Calculated properties

HSE06 + SOC predicts that Zn0.125Cd0.1875Mg0.6875S/Hg0.0625Mg0.9375S on Hg0.3125Mg0.6875S(001) has an electron barrier from the first layer into the second of -0.0180 eV, a hole barrier from the first layer into the second of 0.0961 eV, a calculated first layer's gap of 3.68 eV and a calculated second layer's gap of 3.75 eV.
HSE06 + SOC predicts that the junction between Ga0.5625Al0.4375As and Ge, (110) orientation, at the in-plane lattice constant of GaAs (remark: this method failed a lab check: barrier for electrons) has an electron barrier from the first layer into the second of -0.335 eV.
a dielectric-dependent hybrid + SOC gives the junction between β-Ga2O3 and β-In0.25Al0.75GaO3, (010) orientation, at the in-plane lattice constant of β-Al0.5In0.5GaO3 an electron barrier from the first layer into the second of 0.517 eV, a calculated first layer's gap of 4.80 eV and a calculated second layer's gap of 5.34 eV.
HSE06 + SOC gives the junction between Cd0.625Zn0.375Se and Hg0.4375Zn0.125Cd0.4375S0.8125Te0.1875, (001) orientation, at the in-plane lattice constant of InP an electron barrier from the first layer into the second of -0.570 eV, a hole barrier from the first layer into the second of -0.107 eV, a calculated first layer's gap of 1.62 eV and a calculated second layer's gap of 0.941 eV.
HSE06 + SOC predicts that the junction between Zn0.8125Hg0.1875Se and Ge, (110) orientation, at the in-plane lattice constant of Ge (remark: this method failed a lab check: barrier for electrons) has an electron barrier from the first layer into the second of 0.190 eV.
HSE06 + SOC gives the junction between ZnO and Mg0.375Cd0.25Zn0.375O, (10−10) orientation, at the in-plane lattice constant of ZnO an electron barrier from the first layer into the second of -0.115 eV, a calculated first layer's gap of 2.47 eV and a calculated second layer's gap of 2.71 eV.
HSE06 + SOC predicts that the junction between Ge and Ge0.03125Si0.96875, (110) orientation, at the in-plane lattice constant of Si has an electron barrier from the first layer into the second of -0.138 eV, a hole barrier from the first layer into the second of 1.06 eV, a calculated first layer's gap of 0.173 eV and a calculated second layer's gap of 1.09 eV.
HSE06 + SOC gives AlAs/In0.1875Ga0.8125As on GaAs(001) an electron barrier from the first layer into the second of -0.278 eV, a hole barrier from the first layer into the second of -0.659 eV, a calculated first layer's gap of 1.97 eV and a calculated second layer's gap of 1.03 eV.